Relaxed structures from a DFT study of these cases:
- bulk wurtzite AlN; stress-free
- bulk fcc Pt; stress-free
- a shorted capacitor of wurtzite AlN (0001) between Pt(111) electrodes; 8 cation planes thick, fcc Pt strained to fit the film, abrupt single-domain model

They can include metastable forms, forms that only their symmetry keeps from distorting, and reference structures, such as a clean host or a free molecule. Many lattices were held, and may come from another functional. Learned potentials proposed many of the starting structures, and made any amorphous part.

A periodic stack of film and electrode (24 Al, 21 N, 3 O and 20 Pt atoms), relaxed in r2SCAN+rVV10 with its third lattice vector free:
68
Lattice="0 5.3705 0 -4.651 2.6853 0 -2.0721 -1.248 32.0626" pbc="T T T"
Al -1.459 2.497 0.036
Al -4.563 7.871 0.036
N -3.009 5.189 1.845
N -4.565 2.504 1.945
N -1.461 2.499 1.945
Al -1.474 0.705 2.463
Al -3.012 3.411 2.453
Al -4.549 6.076 2.453
N -1.47 0.71 4.382
N -3.013 3.408 4.377
N -4.555 6.08 4.377
Al -4.562 2.504 4.915
Al -1.462 2.505 4.915
Al -3.013 5.189 4.939
N -4.563 2.505 6.843
N -1.463 2.506 6.842
N -3.014 5.191 6.855
Al -1.461 0.716 7.391
Al -3.013 3.398 7.393
Al -4.566 6.087 7.394
N -1.462 0.717 9.314
N -3.013 3.4 9.315
N -4.565 6.086 9.318
Al -4.563 2.507 9.861
Al -1.464 2.505 9.864
Al -3.011 5.191 9.859
N -4.564 2.507 11.782
N -1.467 2.505 11.786
N -3.01 5.191 11.783
Al -1.46 0.716 12.332
Al -3.017 3.402 12.331
Al -4.563 6.085 12.32
N -4.564 6.083 14.233
N -1.454 0.719 14.259
N -3.023 3.405 14.261
Al -4.564 2.494 14.787
Al -1.466 2.516 14.78
Al -3.011 5.202 14.783
O -4.564 2.368 16.632
O -1.445 2.613 16.591
O -3.027 5.311 16.592
Al -4.564 5.963 17.454
Al -1.518 0.346 17.75
Al -2.943 3.029 17.75
Pt -2.256 1.65 19.647
Pt -4.55 3.037 19.645
Pt -2.196 4.337 19.643
Pt -4.552 5.685 19.757
Pt -6.046 2.915 22.131
Pt -3.704 4.26 22.138
Pt -3.727 1.581 22.197
Pt -6.048 5.595 22.203
Pt -2.683 -0.165 24.541
Pt -5.013 3.861 24.529
Pt -5.022 1.173 24.644
Pt -2.698 2.516 24.631
Pt -6.256 3.24 26.936
Pt -3.875 4.603 26.883
Pt -3.869 1.945 27.078
Pt -6.174 5.946 27.083
Pt -5.07 3.942 29.169
Pt -2.854 -0.143 29.485
Pt -5.102 1.367 29.52
Pt -2.659 2.52 29.514
N -5.081 2.086 31.579
N -6.684 4.863 31.578
N -3.479 4.862 31.55
Al -5.082 3.937 31.921

A periodic stack of film and electrode (24 Al, 21 N, 3 O and 20 Pt atoms), relaxed in r2SCAN+rVV10 with its third lattice vector free:
68
Lattice="0 5.3705 0 -4.651 2.6853 0 -1.3548 -1.0931 32.6068" pbc="T T T"
Al -4.42 2.664 0.094
Al -1.318 2.665 0.095
N -2.871 5.351 1.8
N -4.42 2.664 1.948
N -1.319 2.666 1.948
Al -1.346 0.861 2.497
Al -2.87 3.59 2.498
Al -4.395 6.23 2.499
N -1.33 0.869 4.388
N -2.871 3.572 4.388
N -4.411 6.239 4.389
Al -4.421 2.665 4.977
Al -1.321 2.665 4.977
Al -2.871 5.35 5.003
N -4.42 2.665 6.871
N -1.319 2.665 6.87
N -2.87 5.35 6.886
Al -1.317 0.876 7.473
Al -2.869 3.558 7.473
Al -4.422 6.247 7.472
N -1.314 0.876 9.361
N -2.865 3.558 9.361
N -4.418 6.246 9.361
Al -4.416 2.665 9.957
Al -1.315 2.664 9.959
Al -2.865 5.35 9.952
N -4.413 2.664 11.845
N -1.312 2.663 11.847
N -2.862 5.349 11.841
Al -1.313 0.871 12.441
Al -2.862 3.561 12.44
Al -4.411 6.244 12.439
N -1.311 0.868 14.332
N -2.859 3.559 14.329
N -4.408 6.242 14.328
Al -4.406 2.661 14.926
Al -1.308 2.661 14.921
Al -2.863 5.346 14.934
N -4.4 2.664 16.816
N -1.306 2.652 16.806
N -2.867 5.349 16.836
Al -1.302 0.859 17.433
Al -2.836 3.555 17.465
Al -4.434 6.253 17.472
Pt -1.185 4.185 19.711
Pt -3.49 2.84 19.839
Pt -3.529 5.527 19.848
Pt -1.183 1.48 19.859
Pt -2.684 1.538 22.301
Pt -5.007 2.885 22.287
Pt -2.68 4.224 22.266
Pt -5.009 5.58 22.271
Pt -1.538 3.463 24.647
Pt -1.543 0.784 24.689
Pt -3.871 2.13 24.685
Pt -3.863 4.811 24.711
Pt -2.748 1.354 27.057
Pt -5.079 2.694 27.069
Pt -2.751 4.035 27.081
Pt -5.065 5.377 27.09
Pt -1.847 2.936 29.449
Pt -1.837 0.246 29.466
Pt -4.163 1.583 29.451
Pt -4.173 4.272 29.723
O -2.608 -0.181 32.327
O -4.224 2.391 32.323
O -5.84 5.19 32.314
Al -4.223 4.256 32.36
